Computed values

We ran TASK on a missing O atom near the interface of SiO₂ with 4H-SiC(112̄0) (a-SiO₂ side, 2.0 Å from interface 1, site with 2 Si nearest neighbors) (remark: one site in one model; the defect moves or rebonds away from this site; a nearby site is lower; a lower state of another sort isn't counted; not converged with the cell's size; the same calculation in HSE06 missed its lab check) and found that its transition level above valence band of 4H-SiC (0/-2) is 2.05 eV. When a missing O atom near the interface of Al₂O₃ with 4H-SiC(0001) (C-face (0001̄) 4H-SiC/a-Al₂O₃ interface 2, site 2.2 Å into the Al₂O₃, bonded to 3 Al) is calculated with TASK (remark: one site in one model; a metastable level in HSE06; includes a wider rearrangement of the stack; not converged with the cell's size; a lower structure may be missing; the same calculation in HSE06 missed its lab check), the transition level above valence band of 4H-SiC (+2/+1) is 1.50 eV.